{"compound": "monoclinic hafnium oxide", "space_group": "P21/c", "system": "Be on the Hf site, net spin 1 μB at charge -1 and 0 μB at charge -2", "method": "DD-r2SCAN", "remark": "it has rearranged away from the named sites; one charge is never the lowest (negative U); such values missed their lab check", "effective phonon energy ħΩ in charge state -1, along the -1/-2 configuration coordinate [meV]": 29, "structural relaxation energy of the q = -2 state from the atomic positions of the q = -1 state [eV]": 1.50, "mean number of phonons emitted (Huang–Rhys factor) on relaxing in charge state -2 from the charge -1 geometry": 41, "effective phonon energy ħΩ in charge state -2, along the -1/-2 configuration coordinate [meV]": 32, "spectral width of the emission at T = 0 K (e⁻ capture, initial q = -1) [eV]": 0.59}